DFT results

compound & case & theory & remark & result \\
\hline
amorphous Ga-Zn oxide (Ga:Zn = 1:1) & Ga atom (bonded to 4 O; 3.71 Å from the defect) at an O vacancy holding two H (charge +2; as one H on metal and a hydroxyl; the missing O was bonded to 2 Ga and 2 Zn; nearest metals Ga at 1.8 Å, Zn at 2.6 Å, Zn at 2.9 Å, Ga at 3.0 Å and Zn at 3.1 Å) & DFT (r2SCAN) & not checked against measurements; a learned potential made the glass; without the cell's charged background, about 0.2 eV higher per unit of positive charge; with the core hole its sign may differ & initial-state ΔBE(Ga 1s) vs. the Ga mean in the defect-free film 0.30 eV; ΔE$_B$(Ga 1s, initial state) with respect to the same site in the defect-free cell -0.09 eV \\
the gas-phase reaction Al(CH2Ph)Cl2 → AlCl2 + CH2Ph & - & ωB97M(2)//PBE0-D3(BJ) & not checked against measurements & bond strength as the dissociation enthalpy at T = 298 K 298.1 kJ/mol \\
ferroelectric orthorhombic HfO$_2$ & Li interstitial migration, path: the lowest for long-range travel along one line, charge +1 & DFT (r2SCAN) & not checked against measurements & E$_m$(ΔV/V$_0$ = -1.5%, hydrostatic strain) 1.157 eV; E$_m$(ΔV/V$_0$ = +1.5%, hydrostatic strain) 1.155 eV; migration barrier E$_m$ (ε$_{biaxial}$ = -2%, (001) plane) 1.158 eV; migration barrier E$_m$ (ε$_{biaxial}$ = +2%, (001) plane) 1.173 eV; activation energy for migration with uniaxial stress along [100] giving -1% strain 1.163 eV; activation energy for migration with uniaxial stress along [100] giving +1% strain 1.152 eV \\
isolated Hf atom on suspended pristine bilayer SiO$_2$ (hexagonal) & landing site, 84 atoms in the sheet supercell & HSE06+rVV10 on r2SCAN+rVV10 geometries & - & absolute HOMO level on the vacuum scale, atom side -5.67 eV; bottom empty electronic level, measured from the vacuum level on the side where the atom sits -4.21 eV \\